r2SCAN on r2SCAN+rVV10 geometries run on OH-terminated m-HfO2(-111) (terminal OH: 2.3 nm⁻², bridging OH: 2.3 nm⁻²), intact adsorbed tBuOH, coverage 0.76 per nm² finished: change in the vacuum energy level from the adsorbate-free to the adsorbate-covered surface = -0.55 eV
PBEsol ΔSCF on r2SCAN+rVV10 geometries run on amorphous SiO2 with surface densities of 2.1 OSi(CH3)3 and 2.1 OH per nm², O atom (bonded to C and Si of the surface) of reacted atomic O (turned into CH3O (with CH3 from the slab, on Si)), coverage 0.69 per nm² (remark: not checked against measurements; one small patch, and a learned potential made the glass; the surface is metastable, as it has a lower form; other products may be lower) finished: XPS chemical shift of O 1s vs. O bonded to 2 H in H2O(g) = -2.88 eV
r2SCAN run on amorphous Ga-Zn oxide (Ga:Zn = 2:1), Ga atom (with a share of the trapped electrons; neighbours O at 1.84, 1.91 and 2.28 Å; nearest metal Zn at 2.36 Å; 3.2 Å from the defect) at interstitial H (charge -1; as a hydroxyl; nearest metals Ga at 2.4 Å, Zn at 2.5 Å, Zn at 2.6 Å, Zn at 2.6 Å and Ga at 2.7 Å) (remark: not checked against measurements; a learned potential made the glass; metals trap two of the electrons; includes a lasting rearrangement of the glass; without the cell's charged background, about 0.2 eV higher per unit of positive charge; with the core hole its sign may differ) finished: Ga 1s BE shift (initial state only) vs. mean Ga BE of the defect-free film = 0.04 eV, change in the atom's initial-state Ga 1s binding energy on introducing the defect = -0.31 eV
r2SCAN run on Zr at the coincidence-site interface formed by Cu(111) and 3C-SiC(-1-1-1) with C termination, one solute atom per 0.72 nm², matched at 13:9 surface cells, rotated by 13.9°, SiC strained by -1.4% and -1.4% (remark: not checked against measurements; an idealized interface, with no sites tried inside the SiC) finished: minimum segregation energy over all sites, relative to a substitutional site in bulk Cu (negative if bound) = -2.07 eV
TASK on r2SCAN geometries run on F-43m ZnTe with [As_Te] = 1.1×10²¹ cm⁻³ (6.25% of Te sites), periodic array of neutral dopants, at the undoped r2SCAN+rVV10 lattice, no spin-orbit coupling (remark: the same calculation in HSE06 missed its lab check) finished: calculated bandgap shift of the undoped host with the same number of holes and a uniform compensating background = 0.024 eV, optical bandgap increase of the undoped host with as many holes in a homogeneous neutralizing background = 0.474 eV, hole effective mass from the plasma frequency (undoped host in jellium, same p) = 0.542 m_0, unscreened plasma energy of the pristine host with as many holes and a uniform compensating background charge = 1.68 eV
r2SCAN ΔSCF on r2SCAN+rVV10 geometries run on bare W(110), N atom (bonded to N, and to 3 W of the surface) of intact adsorbed N2O, coverage 0.88 per nm² (remark: not checked against measurements; at best metastable, as a reacted form is lower) finished: N 1s XPS BE shift (ref. N bonded to N in N2O gas, adsorbate-free surface WF added) = -5.78 eV, initial-state contribution to the N 1s core-level shift relative to N bonded to N in gas-phase N2O (work function of the adsorbate-free surface added) = -0.33 eV, final-state part of ΔBE(N 1s) vs. N bonded to N in N2O(g) (work function Φ of the adsorbate-free surface added) = -5.45 eV
HSE06 run on ZrO2 on Al2O3 (both amorphous), O atom (bonded to 3 Al at 1.77 to 1.83 Å; 1.9 Å from the defect's centre; 3.2 Å into the amorphous Al2O3 from the interface) at an O vacancy (charge +2; 4.2 Å into the amorphous Al2O3 from the interface) in a stack (remark: one small model of the interface; includes a wider rearrangement of the stack) finished: O IAO charge (ground state) = -0.90 e
PBEsol on r2SCAN geometries run on MoS2, recoil event initiated on the sulfur sublattice, 2H polytype, bonded to 3 Mo, 150-atom cell at 0 K, at r2SCAN+rVV10's lattice, kicked along [-1 0.04 0.96 0.42], 4° from pointing at a bonded neighbour, on a line that passes 0.2 Å from the Mo atom 2.4 Å ahead, one trajectory after a recoil of 24.8 eV (remark: not checked against measurements) finished: total formation energy of the relaxed residual defects = 5.59 eV